First-principles data

HSE06 predicts that In substituting for Ge in Zr2Hf3Ge3 (P6_3/mcm) (substituted fraction x = 1/12) has a substitution energy of 1.70 eV.
r²SCAN-L gives Ta3NbW5 (Imm2) a density of states within about 0.4 eV of the Fermi energy of 0.687 states/eV per atom.
HISS gives GaZn2PtSc4 (R-3m) a density of states within about 0.4 eV of the Fermi energy of 0.356 states/eV per atom.
optPBE-vdW predicts that Mn substituting for Cr in CrNa3H6 (R-3) (substituted fraction x = 1/7) has a computed widest gap in the density of states around EF of 1.027 eV and a computed gap between the highest occupied and lowest unoccupied levels of 0.359 eV.
r2SCAN predicts that the (001) surface of CoRu5Sc6 (Immm) (slab thickness = 13.4 Å) has a surface formation energy of 2.02 J m-2.
r2SCAN predicts that Sb substituting for S (2-fold site) in In5As3S3 (Pm) (substituted fraction x = 1/9) has an a-axis length of 4.177 angstrom, a lattice constant b of 12.80 angstrom, a c-axis lattice parameter of 6.031 angstrom, a ⟨d⟩ from the doped site to its 2 NNs of 2.717 angstrom and an atomic volume change ΔΩ/Ω0 of 2.385 %.
r2SCAN predicts that the (100) surface of SnZn2Ag2 (P4/mbm) (slab thickness = 11.8 Å) has a surface formation energy of 0.53 J m-2.
r²SCAN+SOC predicts that Hf substituting for Y in AlYGe (I4/mmm) (substituted fraction x = 1/10) has a density of states within about 0.4 eV of the Fermi energy of 0.389 states/eV per atom.
optB86b-vdW predicts that CuAuNi2 (P4mm) has a density of states within about 0.2 eV of the Fermi energy of 1.161 states/eV per atom, an average band velocity magnitude at EF of 2.145 10⁵ m/s, a spin polarisation near the Fermi level of -58.64 % and a maximum spin magnetic moment on a single atom of 0.437 μB.
LDA gives Cu3Ru4O12 (Im-3) a density of states within about 0.4 eV of the Fermi energy of 0.726 states/eV per atom.
PET-OMAD-S (machine-learned potential) predicts that the (10-10) surface of BaSr (P-3m1) (11.0 Å film) has a surface formation energy of 0.26 J m-2.
HSE06 predicts that B substituting for Si in BeAg2SiS4 (I-4) (1 in 5) (remark: doubtful: it includes the strain energy of another functional's geometry) has a substitution energy of 2.48 eV.
r²SCAN0 predicts that Pt substituting for Fe in FeLa2LiO6 (R-3) (substituted fraction x = 1/4) (remark: not the ground state; doubtful) has a computed widest gap in the density of states around EF of 2.111 eV.
PET-OMat-S (machine-learned potential) predicts that NbTa3TiC4 (Cm) has an average volume per atom of 12.3 A^3/atom.
HSE06 gives TiCoSn (P63/mmc) a density of states within about 0.4 eV of the Fermi energy of 0.590 states/eV per atom.
r²SCAN+D4 gives a sheet of GaIn3Se3S (Pm) (thickness of 2 layers) a harmonic mean of the directional hole effective masses of 5.319 m_e.
r2SCAN gives Pb2InLa6 (P-62m) a density of states within about 0.4 eV of the Fermi energy of 1.293 states/eV per atom.
HSE06 predicts that LaInZnTeSe2 (Pm) has a formation energy of -1.16 eV/atom.
PBEsol gives the (100) surface of HfScMg (P4/nmm) (slab thickness = 6.3 Å) a computed bandgap of 0.00 eV.
r2SCAN predicts that the (010) surface of Al2InN3 (Cc) (slab thickness = 14.6 Å) has an ionization potential (IP) of 5.33 eV.
r2SCAN predicts that the (010) surface of RbKAu2 (Amm2) (4.7 Å film) has a computed bandgap of 0.42 eV.
PBEsol predicts that HoCd2 (P6/mmm) (remark: doubtful) has a c-axis lattice parameter of 3.396 angstrom.
SOGGA predicts that Ti substituting for Mo (next to 7 Mo, 6 Nb and 1 V) in Mo3VNb (C2/c) (substituted fraction x = 1/18) has a density of states within about 0.4 eV of the Fermi energy of 0.735 states/eV per atom.
r²SCAN+D3(BJ) predicts that the (11-20) surface of Ti6NO2 (P-31m) (slab thickness = 5.1 Å) has a surface formation energy of 3.15 J m-2.